Calculated properties

Q: What does HSEsol give for Ni2Pd2Au3In2 (Cm)?
A: The calculated Eg is 0.00 eV.

Task: estimate the DFT (r2SCAN) result for a neutral cadmium-site vacancy (V_{Cd}) in MgCd3Zn2O6 (R3, #146) (24 atoms per supercell).
Answer: total spin magnetic moment of the cell 2 μ_B and highest spin moment of any atom 0.469 μ_B

Task: estimate the PET-OMat-S (machine-learned potential) result for BaPt3 (R-3m, #166).
Answer: formation energy per atom -0.62 eV per atom

Q: What does hybrid DFT (HSE06) give for manganese substituting for antimony (Mn_{Sb}) in rhombohedral Sb2Te3 (R-3m, #166) (1-in-14 replacement) (remark: doubtful: the k-mesh, or the interpolation on it, may be too coarse)?
A: The total spin magnetic moment of the cell is 4 μ_B.

Q: What does OFR2 give for tungsten substituting for scandium (W_{Sc}) (15-fold site) in Sc5Si3 (P63/mcm, #193) (1-in-30 replacement)?
A: The DOS near EF (about ±0.4 eV) is 0.640 states/eV per atom.

Q: What does DFT (r2SCAN) give for Ta2NbSi3C6 (P3m1, #156)?
A: The a-axis length is 3.212 angstrom and the c-axis length is 16.39 angstrom.

Q: What does PET-MAD-S 1.6 (machine-learned potential) give for iridium substituting for platinum (Ir_{Pt}) in A15 Ti3Pt (1-in-8 replacement)?
A: The substitutional energy is 0.18 eV.

Task: estimate the PBE0@PBE result for a BaSrZr2O6(1 0 0) slab (I-42m, #121) (5.8-Å-thick slab).
Answer: calculated minimum vertical band gap 5.918 eV

Task: estimate the mTASK result for Rb2KRhCl6 (P-3m1, #164) (remark: doubtful).
Answer: CBM effective mass 2.52 m₀

Q: What does PET-OMat-S (machine-learned potential) give for a RuPtNi2Al2(1 1 0) slab (P4mm, #99) (7.9-Å-thick slab)?
A: The specific surface energy is 1.80 J/m^2.

Q: What does HSE06+D3 give for a 2D form of RhPCl2 (P3m1, #156) (1L) (remark: doubtful)?
A: The electron affinity is 4.56 eV.

Task: estimate the DFT-PBEsol result for iridium substituting for platinum (Ir_{Pt}) in PtAgF4 (Fmmm, #69) (1-in-4 replacement).
Answer: substitutional energy 0.14 eV

Task: estimate the r2SCAN+rVV10+SOC result for a 2D form of HfTaS2Se2 (C2/m, #12) (layer count 2).
Answer: work function Φ 5.09 eV

Q: What does AM05 give for a neutral calcium-site vacancy (V_{Ca}) in CaMg2Cu4 (I4/mmm, #139) (28 atoms per supercell)?
A: The DOS near EF (about ±0.4 eV) is 0.362 states/eV per atom.

Task: estimate the DFT (r2SCAN) result for a VMo4(0001) slab (R-3m, #166) (4.5-Å-thick slab).
Answer: DOS near EF (about ±0.2 eV) 1.235 states/eV per atom

Q: What does DFT-PBEsol give for a neutral Ta vacancy (site 3 of 3) in Ta3W3Mo (Cm) (28-atom cell)?
A: The DOS near EF (about ±0.4 eV) is 0.702 states/eV per atom.